| compound | theory | remark | step-down diffusion barrier via atomic exchange, relative to the upper-edge site [eV] | Ehrlich–Schwoebel barrier for exchange (step-descent saddle energy minus terrace saddle energy) [eV] |
|---|---|---|---|---|
| one adsorbed Ir atom at an A-type step (square microfacet) of Ir(111) with an alternating Ir–Ni step edge | r2SCAN+rVV10 | this method missed its lab check on barriers; the adatom is metastable, as it's lower once it enters or rearranges the surface; the slab's magnetism may be an artefact; the added element's arrangement is assumed | 0.223 | -0.281 |